Calculated properties

When Cd1 Mg2 Se4 Te2 Zn3 (P1, no. 1) is calculated with PBEsol, the minimum optical phonon frequency ω<sub>min</sub> at the Γ point (imaginary modes negative) is 42.03 cm⁻¹, the average electronic part of the relative permittivity is 6.904 and the directionally averaged long-wavelength refractive index is 2.627.